Calculated properties

Compound & Symmetry & System & Functional & Remark & Result \\
\hline
scandium-doped bulk AlN in the graphite-like hexagonal phase (sheets held planar, 25% doping on a cation basis, dopants filling neighboring sheets one by one) & - & stress-free, Al36Sc12N48 cell & DFT-LDA & - & lattice constant a 3.409 Å; lattice constant c 4.144 Å \\
Hf0.5Zr0.5O2:La (12.5 cat%) in the monoclinic P21/c phase with compensating V_O on 3.12% of sites & - & clamped to the polar phase's (001) plane at +2% biaxial strain, in its own lowest orientation, one quasi-random Hf14Zr14La4O62 cell & r2SCAN+rVV10 & - & mean Bader charge of La 2.15 e; mean Bader charge of Hf 2.71 e; mean Bader charge of Zr 2.67 e; mean Bader charge of O -1.35 e \\
m-ZrO2 (110) slab in vacuum (P21/c, 6 cation layers) & - & bare & one-shot HSE06 on r2SCAN+rVV10 orbitals and geometries & not checked against measurements; the k-mesh can miss a band edge & ionisation energy (mean of both faces) 6.82 eV; electron affinity (mean of both faces) 1.48 eV; theoretical band gap (counting any surface states) 5.33 eV \\
AlMo3 & No. 223 & bound Cl–vacancy pair, with the vacancy on the Al site,, Cl next to 11 Mo, including the vacancy's formation, Cl taken from Cl2 gas, removed Al referred to the pure element & DFT (r2SCAN) & not checked against measurements & solution energy (without zero-point energy) 4.58 eV; solution energy (with zero-point energy) 4.59 eV \\
Co at the coincidence interface of Cu(001) with TiN(001) & - & one solute atom per 0.83 nm², matched at 13:9 surface cells, rotated by 33.7°, TiN strained by 1.5% and 1.5% & DFT (PBEsol) & the same calculation in r2SCAN missed its lab check; an idealized interface, with no sites tried inside the TiN & Rice-Wang change in the work of separation per solute atom (negative if embrittling) (solute on the Cu fracture surface) 0.97 eV \\
gas-phase ion-pair formation e⁻ + In(NMe3) → In⁻ + NMe3⁺ + e⁻ & - & - & PBE0-D3(BJ)//ωB97X-D3(BJ) & not checked against measurements; an atom's spin-orbit lowering may be too small & thermochemical threshold energy at 0 K 7.60 eV \\
Ni adatom on free-standing 1H-MoS2 monolayer with a Mo monovacancy & - & where it lands, in a periodic sheet of 80 atoms & HSE06+rVV10 on r2SCAN+rVV10 geometries & - & highest filled level relative to the vacuum (on the atom's side) -6.07 eV; lowest empty level relative to the vacuum (on the atom's side) -4.95 eV \\
gaseous TeH(OSiMe3)⁻ & - & doublet, anion of: hydrido(trimethylsiloxo)tellurium & ωB97X-D3(BJ) & - & Hirshfeld charge on the Te atom -0.26 e; Hirshfeld charge on the lone H on the central Te -0.03 e; Hirshfeld charge on the trimethylsiloxo ligand -0.71 e; Hirshfeld spin population on the Te atom 0.73; Hirshfeld spin population on the lone H on the central Te 0.01; Hirshfeld spin population on the trimethylsiloxo ligand 0.26 \\
gas-phase dissociative electron attachment e⁻ + GaMe2(PH3) → GaMe(PH3) + CH3⁻ & - & - & B2GP-PLYP-D3(BJ)//ωB97X-D3(BJ) & not checked against measurements & thermochemical threshold energy at 0 K 1.59 eV \\
bare Rh(111) & - & C atom (in C2H5Zn; bonded to 3 H and C) of reacted ZnEt2 (split into C2H5Zn (on Rh) and C2H5 (on Rh)), coverage 1.01 per nm² & RPBE ΔSCF on r2SCAN+rVV10 geometries & its lab check passed, but had no case like this; other products may be lower; the hole is probably overscreened in this small cell; a charge-transfer final state, so the main line may lie higher & core-level C 1s binding energy (from the Fermi level, calibrated to one measured line) 284.39 eV \\
PH(a) → H(a) + P(a) dissociation step on the Ru(0001) facet & - & - & optB88-vdW//rev-vdW-DF2 & not checked against measurements & reaction energy (each species adsorbed separately) -0.57 eV \\
gaseous MoBr(CO)4 & - & name: bromotetracarbonylmolybdenum & r2SCAN-D4//ωB97X-D3(BJ) & not checked against measurements & vertical ionization energy 8.43 eV; vertical electron affinity 3.19 eV; adiabatic electron affinity 3.62 eV; anion vertical detachment energy 3.82 eV \\